Simulation summary

We ran HSE06 ΔSCF on r2SCAN+rVV10 geometries on a surface O atom (bonded to Si, and to P of the adsorbate; 0.4 Å below the adsorbate-free surface's top heavy atom; one of 2 alike) beside the adsorbed product of the step O-H* + O-PCl2* → (O)2PCl* + HCl (earlier: PCl3 binds at O-H and loses Cl as HCl) on OH-terminated amorphous SiO2 (4.1 OH nm⁻²) (at a coverage of 0.69/nm²) (remark: its lab check passed, but had no case like this; one small patch, and a learned potential made the glass; the surface is metastable, as it has a lower form; the product may have lower forms) and found that its O 1s BE (vs. E_vac of the adsorbate-free surface, one-point calibration to experiment) is 538.63 eV and its ΔBE(O 1s) vs. the substrate peak is 0.46 eV.
When a surface O atom (bonded to H and 3 Hf; 3.4 Å below the adsorbate-free surface's top heavy atom) beside reacted HF (split into F (on Hf) and H (on O)) on amorphous HfO2 with 6.7 F atoms/nm² (at a coverage of 0.84/nm²) is calculated with HSE06 ΔSCF on r2SCAN+rVV10 geometries (remark: its lab check passed, but had no case like this; one small patch, and a learned potential made the glass; the surface is metastable, as it has a lower form; other products may be lower), the O 1s BE (vs. E_vac of the adsorbate-free surface, one-point calibration to experiment) is 538.04 eV and the ΔBE(O 1s) vs. the substrate peak is 2.41 eV.